Simulation summary

According to r²SCAN+D3(BJ), Hf$_{2}$TaSe$_{4}$Te$_{2}$ [P3m1] (uniaxial [1$\bar{1}$00] strain of -1%) (remark: without LO-TO splitting) has a highest phonon wavenumber at q = 0 (without LO–TO splitting) of 235 1/cm.
At the r²SCAN+D3(BJ) level, RbSnP [R3m] shows a theoretical minimum direct band gap of 1.003 eV.
According to DFT-PBEsol, InO [I4/mmm] has a lowest zone-centre optic mode frequency (negative when imaginary) of 130.9 1/cm.
According to HSE12s, Sn$_{3}$S$_{2}$Se [P4/mmm] has a theoretical energy gap of 0.0 eV.